Crystal  Symmetry  Theory  Remark  Bulk over shear modulus  Longitudinal sound speed [km/s]  Transverse sound speed [km/s]  Mean sound speed [km/s]  Debye temperature [K]  Minimum lattice thermal conductivity [W/(m K)]
MnNbS5  P21/m  r²SCAN+rVV10  metallic, and in good metals electrons carry most of the heat  1.39  4.23  2.56  2.83  315  0.73
monoclinic CoSrTeO<sub>6</sub>  C2, No. 5  r²SCAN+U  -  2.09  5.90  3.19  3.56  448  1.2
tetragonal CuAgTl<sub>2</sub>Se<sub>4</sub>  I-4, No. 82  r²SCAN+rVV10  metallic, and in good metals electrons carry most of the heat  3.72  3.25  1.45  1.63  162  0.38
MgCuAl4  Cmcm  r²SCAN  metallic, and in good metals electrons carry most of the heat  2.04  6.58  3.59  4.00  466  1.2
Hf<sub>4</sub>CoAu  P4/mmm  r²SCAN  metallic, and in good metals electrons carry most of the heat  2.19  3.95  2.11  2.35  262  0.64
SrAg6P2  P4/mmm  r²SCAN  metallic, and in good metals electrons carry most of the heat  2.81  3.97  1.95  2.19  245  0.62
trigonal PtIrCa<sub>6</sub>  P-31c, No. 163  r²SCAN  metallic, and in good metals electrons carry most of the heat  1.84  3.47  1.95  2.17  199  0.39
LaBiO3  R3c  r²SCAN  -  2.48  3.02  1.55  1.73  200  0.51